Calculated properties

Calculations on α-HC(NH2)2SnI3 [Amm2, #38] with r2SCAN meta-GGA yield a net magnetic moment of 0.00 μB/atom.

With r2SCAN meta-GGA, we obtain for Re3NiB [P63/mmc, #194] a formation energy of 0.11 eV/atom.